formula	space group	system	theory	remark	result
L12 NbRh3	-	Si-for-Rh substitution (SiRh), 4.17% Si doping	vdW-DF-cx	-	electronic density of states near the Fermi level (within about 0.4 eV) 0.566 states/eV per atom
La2AuIn8	P4/mmm, tetragonal	Ba-for-La substitution (BaLa), 1 in every 8 substituted	DFT (r2SCAN)	-	electronic density of states near the Fermi level (within about 0.4 eV) 0.425 states/eV per atom
ScRhSi3	Cmmm	-	BLYP	-	electronic density of states near the Fermi level (within about 0.4 eV) 0.446 states/eV per atom
Hf2RhAu3	P4mm, tetragonal	neutral missing Au atom (VAu) (next to 1 Au, 5 Hf and 4 Rh), periodic cell with 24 atoms	optB88-vdW	-	electronic density of states near the Fermi level (within about 0.4 eV) 0.459 states/eV per atom
Ti2TaNbC3	R3m	neutral Ta vacancy, 28-atom cell	hybrid DFT (HSE06)	-	electronic density of states near the Fermi level (within about 0.4 eV) 0.419 states/eV per atom
Sr2CuO2ClBr	I4mm, tetragonal	La-for-Sr substitution (LaSr) (site 1 of 2), 1 in every 10 substituted	DFT (PBEsol)	-	electronic density of states near the Fermi level (within about 0.4 eV) 0.103 states/eV per atom
Ti2WSi2	P4/mbm	neutral Si vacancy, 30-atom cell	hybrid DFT (HSE06)	-	electronic density of states near the Fermi level (within about 0.4 eV) 0.352 states/eV per atom
Y4CTe2	P-1, triclinic	Si-for-C substitution (SiC), 1 in every 5 substituted	r²SCAN+SOC	-	electronic density of states near the Fermi level (within about 0.4 eV) 0.585 states/eV per atom
Ni12AlAs3	P4/mmm	-	DFT (PBEsol)	-	electronic density of states near the Fermi level (within about 0.4 eV) 0.766 states/eV per atom; arithmetic mean of the Voigt and Reuss shear moduli 85.29 GPa; Hill-averaged Young's modulus 225.3 GPa; elastic stiffness constant C11 301.8 GPa; elastic stiffness constant C12 163.5 GPa; elastic stiffness constant C13 165.6 GPa
Na2MgIrO4	P2/m, monoclinic	Cl-for-O substitution (ClO) (6-fold site), 1 in every 16 substituted	DFT (LDA)	-	electronic density of states near the Fermi level (within about 0.4 eV) 0.459 states/eV per atom; net magnetic moment of the simulation cell (spin only) 0.035 Bohr magnetons; largest atomic spin magnetic moment 0.012 Bohr magnetons
BaSr3Pd	Pm-3m, cubic	K-for-Ba substitution (KBa), 1 in every 8 substituted	hybrid DFT (HSE06)	-	electronic density of states near the Fermi level (within about 0.4 eV) 0.723 states/eV per atom
IrCo2Pt	P4/nmm, tetragonal	Cu-for-Pt substitution (CuPt), 1 in every 8 substituted	DFT (r2SCAN)	-	electronic density of states near the Fermi level (within about 0.4 eV) 0.894 states/eV per atom; spin polarization near the Fermi level -39.08 %; net magnetic moment of the simulation cell (spin only) 41.69 Bohr magnetons; largest atomic spin magnetic moment 2.116 Bohr magnetons
Ag4BiSb	F-43m	Sn substituting for Bi, 1 in 4	r²SCAN+SOC	doubtful	electronic density of states near the Fermi level (within about 0.4 eV) 0.372 states/eV per atom
Ni3N	P6322	Sn substituting for Ni, 1 in 18	DFT (r2SCAN)	-	electronic density of states near the Fermi level (within about 0.4 eV) 0.530 states/eV per atom
Cu2CdSnSe2Te2	Fmm2	-	rev-vdW-DF2	doubtful: the average over energy may be far from the value at the Fermi level itself, and can even change the other way	electronic density of states near the Fermi level (within about 0.4 eV) 0.162 states/eV per atom
HfTi2N	Cmmm, orthorhombic	Pb-for-Ti substitution (PbTi), 1 in every 18 substituted	mBEEF	-	electronic density of states near the Fermi level (within about 0.4 eV) 0.573 states/eV per atom
InFeF3	Pm-3m	-	DFT (r2SCAN)	-	electronic density of states near the Fermi level (within about 0.4 eV) 0.683 states/eV per atom; spin polarization near the Fermi level -99.93 %; largest atomic spin magnetic moment 3.621 Bohr magnetons
RuO2	P42/mnm	F substituting for O, 1 in 16	TPSS	-	electronic density of states near the Fermi level (within about 0.4 eV) 0.620 states/eV per atom
CaMg6Y	P-6m2, hexagonal	neutral antisite Y on the Mg sublattice (YMg) (site 1 of 2), periodic cell with 48 atoms	DFT (LDA)	-	electronic density of states near the Fermi level (within about 0.4 eV) 0.681 states/eV per atom
TiAu2Sn	P4/mmm, tetragonal	-	OFR2	-	electronic density of states near the Fermi level (within about 0.4 eV) 0.682 states/eV per atom
Nb6Mo5Al	C2/m	-	optB88-vdW	-	electronic density of states near the Fermi level (within about 0.4 eV) 0.664 states/eV per atom
Ta3AlC2	P63/mmc	Bi substituting for Al, 1 in 8	HSEsol	-	electronic density of states near the Fermi level (within about 0.4 eV) 0.200 states/eV per atom
ZrTiTa2N4	Pmm2, orthorhombic	Mo-for-Ti substitution (MoTi), 1 in every 4 substituted	BEEF-vdW	-	electronic density of states near the Fermi level (within about 0.4 eV) 0.351 states/eV per atom
L12 TiPt3	-	-	DFT (r2SCAN)	-	electronic density of states near the Fermi level (within about 0.4 eV) 0.644 states/eV per atom